Compound	Symmetry	Case	Theory	Remark	Result
Na4AgI5	R-3m	-	hybrid DFT (HSE06)	-	theoretical lowest direct bandgap 3.709 eV
CdCu$_{2}$GeS$_{2}$Te$_{2}$	Fmm2, No. 42	-0.75% axial strain in the [001] direction	hybrid DFT (HSE06)	-	theoretical lowest direct bandgap 0.865 eV
Ag4CuCl5	R3m	+2.4% biaxial strain in the (0001) plane	hybrid DFT (HSE06)	-	theoretical lowest direct bandgap 2.111 eV; strain energy 2.456 meV atom⁻¹; mean biaxial stress (tension positive) 0.688 GPa
C$_{18}$H$_{8}$N$_{4}$O$_{2}$	C2/m, No. 12	+2% axial strain in the [100] direction	HSE06+D3(BJ)	-	theoretical lowest direct bandgap 2.833 eV
La$_{2}$O$_{12}$Pb$_{2}$W$_{2}$Zn	R-3, No. 148	-	LDA+U+SOC	-	theoretical lowest direct bandgap 2.546 eV
C$_{12}$H$_{8}$O$_{4}$S$_{4}$	C222$_{1}$, No. 20	-	sX-LDA	-	theoretical lowest direct bandgap 2.086 eV
As$_{2}$In$_{4}$PSb	I-4, No. 82	-	mTASK	-	theoretical lowest direct bandgap 0.662 eV
TiGeO4	P21/c	-	DFT (LDA)	-	theoretical lowest direct bandgap 1.377 eV
C$_{3}$H$_{6}$MoN$_{2}$O$_{6}$	P2$_{1}$/m, No. 11	4.5 GPa	evGW0@r2SCAN	-	theoretical lowest direct bandgap 5.457 eV
SSeSnZn	R3m, No. 160	-	HSE06@PBE	-	theoretical lowest direct bandgap 1.646 eV
As$_{4}$CdGa$_{4}$Se	Cm, No. 8	using the CdGa$_{4}$P$_{4}$Se cell parameters	hybrid DFT (HSE06)	-	theoretical lowest direct bandgap 1.820 eV; hole effective mass (harmonic mean over directions) 0.191 m_0
AgAuBr$_{6}$K$_{8}$	Immm, No. 71	-	hybrid DFT (HSE06)	-	theoretical lowest direct bandgap 2.664 eV
K2TiWN4	I-4	-	PBEsol0+SOC	-	theoretical lowest direct bandgap 3.859 eV; Voigt–Reuss–Hill shear modulus 30.01 GPa; VRH Young's modulus 77.79 GPa; stiffness matrix element C11 128.3 GPa; stiffness matrix element C12 25.55 GPa; stiffness matrix element C13 45.92 GPa
Cd$_{3}$Se$_{2}$Te$_{3}$Zn$_{2}$	R3m, No. 160	[1-100]–[0001] shear strain: +2.25%	hybrid DFT (HSE06)	-	theoretical lowest direct bandgap 1.210 eV
In$_{7}$Te$_{10}$	R32, No. 155	+1.5% isotropic strain within the (0001) plane	hybrid DFT (HSE06)	-	theoretical lowest direct bandgap 1.743 eV
AuBiTe	C2/c, No. 15	using the AuSbTe cell parameters	optB88-vdW	doubtful: the gap is so narrow that the bands may be crossed or inverted	theoretical lowest direct bandgap 0.526 eV